Computed values

Task: estimate the MGGAC result for C2H6Cl2SO (P21).
Answer: calculated E_g (direct) 3.041 eV

Q: What does PET-OMat-S (machine-learned potential) give for Mg₃La₃Pt₂Ni (P6̄2m)?
A: The ΔE_f is -0.70 eV/atom.